Computed values

RPBE//rev-vdW-DF2 predicts that on Ru(10-11), the step Ru(cyclo-CCHCHCHCHCH)(a) → Ru(a) + cyclo-CCHCHCHCHCH(a) (remark: this method puts whole depositions too far uphill) has an energy of reaction with all species adsorbed separately of -0.10 eV.

transition-state theory on optB88-vdW//r2SCAN+rVV10 predicts that the reaction C4H7O2* + H* → nPrCOOH at a full inhibitor layer of butanoic acid (bound by nPrCOOH + OH* → C4H7O2* + H2O; 5.0 per nm²) on a-HfO2 with an OH site density of 6.7 sites/nm² (1.19 nm² surface unit cell) (remark: r2SCAN+rVV10 missed its lab check on layers' densities and losses; one patch of a glass that a learned potential made; the loss may only thin the layer) has a common logarithm of the net per-site reaction rate in s⁻¹ at 150 °C, competition from other reactions ignored of -11.4, a common logarithm of the net per-site reaction rate in s⁻¹ at 250 °C, competition from other reactions ignored of -5.6, a common logarithm of the net per-site reaction rate in s⁻¹ at 350 °C, competition from other reactions ignored of -1.6 and a common logarithm of the net per-site reaction rate in s⁻¹ at 450 °C, competition from other reactions ignored of 1.3.

HSE06 on r2SCAN geometries predicts that a Zn atom (bonded to 5 O; 3.90 Å from the defect) at an O vacancy holding two H (charge 0; as two H on metals; the missing O was bonded to 2 In and 1 Ga; nearest metals In at 1.8 Å, Ga at 1.8 Å, In at 2.3 Å, Ga at 3.1 Å and Ga at 3.2 Å) in amorphous In-Ga-Zn oxide (In:Ga:Zn = 1:3:2) (remark: such values missed their lab check; a learned potential made the glass) has a ⁶⁷Zn C_Q of -13.7 MHz.

r2SCAN-D4//ωB97X-D3(BJ) predicts that gaseous Mo(CO)2⁺ (sextet, cation of: dicarbonylmolybdenum) (remark: the doublet is spin-contaminated, so the true gap may differ much) has a doublet energy relative to the sextet without ZPE or thermal corrections of 0.35 eV.

PBEsol (partly with r2SCAN force constants) + T-matrix and Boltzmann transport predicts that Cr at an interstitial site in zinc blende boron phosphide (charge-neutral) (remark: the same calculation in r2SCAN missed its lab check; from a small supercell, whose images affect the defect strongly) has a critical defect concentration for a 10% drop in κL at 300 K of 2.9e+18 cm^-3 and a critical defect concentration for a 50% drop in κL at 300 K of 4.5e+19 cm^-3.

RPBE predicts that N at the Cu(111)/TaN(0001) coincidence interface with Ta-terminated WC-type TaN (Γ = 1/0.66 atoms/nm², 4:3 interface supercell, twisted by 30°, TaN lattice strained -0.6% and -0.6%) (remark: the same calculation in r2SCAN missed its lab check; an idealized interface, with no sites tried inside the TaN; the conductor would break within itself first) has a free-surface minus interface segregation energy per solute atom (Rice-Wang, negative = embrittling), with the solute on the TaN fracture surface of -1.97 eV.

r2SCAN+rVV10 predicts that a freestanding (-201)-oriented film of θ-phase Al2O3 (C2/m, 2 cation layers thick) (orientation given in the axes of a 11.8 × 2.9 × 5.6 Å cell, both faces clean) (remark: not checked against measurements; the film left that phase as it relaxed, and what it became depends on the search) has a mean bond distance from O to its 3 nearest-neighbor cations at the surface where the vacuum level is lower of 1.84 Å and a mean Bader partial charge of O with cation coordination number 3 at the lower-vacuum-level termination of -1.66 e.

r2SCAN with semicore states gives a Ga atom (bonded to 5 O at 1.85 to 2.12 Å) in amorphous-phase InGaZnO4 (defect-free, melt-quenched sample 3) (remark: such values missed their lab check; a learned potential made the glass) a nuclear quadrupole coupling constant C_Q of ⁷¹Ga of 17.5 MHz.

transition-state theory with Eckart tunneling on CCSD(T)//ωB97X-D3(BJ) predicts that the gas-phase silylation reaction SiF4 + SiH4 → SiH3SiF3 + HF (remark: not checked against measurements) has a log10 k at 100 °C (high-pressure limit, k in cm³ molecule⁻¹ s⁻¹) of -55.8, a log10 k at 200 °C (high-pressure limit, k in cm³ molecule⁻¹ s⁻¹) of -46.6, a log10 k at 300 °C (high-pressure limit, k in cm³ molecule⁻¹ s⁻¹) of -40.6 and a log10 k at 400 °C (high-pressure limit, k in cm³ molecule⁻¹ s⁻¹) of -36.3.

r2SCAN+rVV10 predicts that polar orthorhombic (Pca21) Hf0.5Zr0.5O2 with In on 12.5% of the cation sites and Nb on 12.5% of the cation sites (fully relaxed, single Hf12Zr12In4Nb4O64 SQS) has an average Born effective charge of In of 3.69 e, an average Born effective charge of Hf of 5.28 e, an average Born effective charge of Zr of 5.37 e, an average Born effective charge of Nb of 6.23 e and an average Born effective charge of O of -2.62 e.

r2SCAN-D4//ωB97X-D3(BJ) gives the gas-phase dissociative electron attachment e⁻ + AlMe(Me-amd) → AlMe + Me-amd⁻ (Me-amd: N,N'-dimethylacetamidinato) (remark: not checked against measurements) a reaction threshold energy from thermochemistry at 0 K of 1.96 eV.

ωB97M-V//PBE0-D3(BJ) predicts that the gas-phase reaction ZrI4 + H2O → ZrI3(OH) + HI (remark: not checked against measurements; the barrier from the reactants' complex may be much higher) has an apparent enthalpy barrier of the single step at 298 K, relative to infinitely separated reactants of 19.1 kJ mol⁻¹, a one-step Gibbs free energy barrier at 298 K and 1 bar relative to the separated reactants of 57 kJ mol⁻¹, a one-step Gibbs free energy barrier at 500 K and 1 bar relative to the separated reactants of 84 kJ mol⁻¹ and a one-step Gibbs free energy barrier at 700 K and 1 bar relative to the separated reactants of 109 kJ mol⁻¹.

ωB97M-V/SMD//B3LYP-D4 predicts that Si–C bond cleavage by aqueous NH2O⁻ in the low-k organosilicate cluster model Si(OSiH3)3-CH3 (1 M etchant, 3 more waters treated explicitly, associative channel) (remark: this method missed its lab check; B3LYP-D4 and ωB97M-V disagree, so the saddle may be misplaced) has a gas-phase ΔEel part of the activation Gibbs energy at 25 °C of -0.9 kJ mol⁻¹, a ΔΔG‡_solv (continuum model, 25 °C) of 46.1 kJ mol⁻¹, a contribution of the zero-point energy change to the free energy of activation at 25 °C of 9.3 kJ mol⁻¹, a thermal enthalpy term in the activation free energy at 25 °C of -6.0 kJ mol⁻¹ and a −TΔS contribution to ΔG‡ at 25 °C of 73.1 kJ mol⁻¹.

r2SCAN+rVV10 gives antipolar orthorhombic (Pbca) HfO2 with Y on 6.25% of the cation sites, Si on 3.12% of the cation sites and compensating vacancies on 1.56% of the O sites (stress-free, one quasi-random Hf29Y2SiO63 cell) an average effective coordination number of Y of 6.8, an average first-shell bond length of Y of 2.267 Å, an average effective coordination number of Hf of 6.7, an average first-shell bond length of Hf of 2.128 Å, an average effective coordination number of Si of 4.0 and an average first-shell bond length of Si of 1.689 Å.

r2SCAN+rVV10 predicts that a Cl atom (bonded to 3 Zn of the surface) of the adsorbed product of the step MoO2Cl* → MoO2* + Cl* (earlier: MoO2Cl2 dissociates at its bond to Cl) on pristine wurtzite ZnO(10-10) (adsorbed at an areal density of 0.75/nm²) (remark: the product may have lower forms) has a shortest Cl–Zn bond length to the surface of 2.33 Å, a maximum Cl–Zn bond distance to the substrate of 2.62 Å and a perpendicular height above the outermost heavy atom of the adsorbate-free substrate of 0.5 Å.

PBE0-D3(BJ)//ωB97X-D3(BJ) predicts that the gas-phase ion-pair formation e⁻ + TaCl4(OSiMe3) → TaCl4⁻ + OSiMe3⁺ (rearranged) + e⁻ (remark: not checked against measurements; a ground state's spin is unsure) has a reaction threshold energy from thermochemistry at 0 K of 9.07 eV.

PBE0-D3(BJ)//ωB97X-D3(BJ) predicts that the gas-phase dissociation ZnMe(SiMe3) → ZnMe + SiMe3 (remark: not checked against measurements) has a dissociation energy at 0 K of 2.78 eV.

DD-RSH-CAM gives Sb at the Cd position in wurtzite cadmium selenide (remark: spin-orbit coupling matters here, and is left out; a charge may not be stable) a (3+/2+) charge transition level above the VBM of 0.21 eV and a (3+/2+) charge transition level below the CBM of 1.90 eV.

r2SCAN gives C at the O position in rhombohedral yttrium oxyfluoride in R-3m a net atomic charge of C from Bader analysis, defect charge state -2 of -2.10 e.

rev-vdW-DF2//r2SCAN+rVV10 gives the reaction Zr-O-H* + HfCl4 → Zr-O-HfCl3* + HCl (next cycle's ligand exchange; following O-H* + ZrCl4 → O-ZrCl3* + HCl and then O-ZrCl3* + H2O → O-ZrCl2(OH)* + HCl and then O-ZrCl2(OH)* + H2O → O-ZrCl(OH)2* + HCl and then O-ZrCl(OH)2* + H2O → O-Zr(OH)3* + HCl; the grafted Zr is bonded to one O and one OH of the surface) on α-cristobalite SiO2(101) surface with a single-silanol density of 4.9 nm⁻² (surface cell area 1.63 nm²) (remark: r2SCAN+rVV10 missed its lab check on barriers; a lower path may exist) an Ea from the adsorbed state of 1.12 eV, a transition-state energy relative to the separated reactants of -0.63 eV, a reverse barrier height with respect to the products in their adsorbed state of 0.02 eV and an energetic span of the reaction path, desorption included (largest rise from any state to a later one) of 1.22 eV.

ωB97M-V//ωB97X-D3(BJ) gives gaseous GaCl(NHtBu) (name: (tert-butylamido)chlorogallium) (remark: not checked against measurements) an EA_adiab of 2.37 eV.

r2SCAN+rVV10 gives the reaction Mo(CO)6 → Mo(CO)5* + CO* at a full inhibitor layer of CF3COOH (bound by CF3COOH → C2OF3* + O* + ½ H2; 3.4 per nm²) on clean (110) facet of W (1.48 nm² surface unit cell) (remark: not checked against measurements; the inhibitors move aside, over an unknown barrier) a reaction energy to the adsorbed products, relative to the separated reactants of -0.83 eV.

optB88-vdW//rev-vdW-DF2 gives MoO(OH)Br2 surface species on an MoSi2(112) slab (tetragonal, Si-terminated) (remark: the same calculation in rev-vdW-DF2 missed its lab check; the surface itself rearranges) a reaction energy to form it from solid molybdenum and gaseous HBr, H2O and H2 of -4.30 eV.

r2SCAN gives a near-interface Si dangling bond with two C and one N back-bonds at nitrided SiO₂ on 4H-SiC(112̄0) (0.6 Å into the 4H-SiC from interface 1, total charge 0, reaction: Si-H + HCl → Si-Cl + H2) (remark: one path at one site in one model; only H's modes are counted; not checked against measurements) a zero-point energy contribution to the forward reaction barrier for hydrogen (¹H) of -0.087 eV, a ΔE_ZPE‡ (forward, D) of -0.062 eV, a zero-point correction to the reverse barrier with hydrogen of -0.059 eV, a ΔE_ZPE,rev (D) of -0.042 eV, a zero-point energy correction to the reaction energy, with hydrogen of -0.028 eV and a ΔE_ZPE (reaction, D) of -0.020 eV.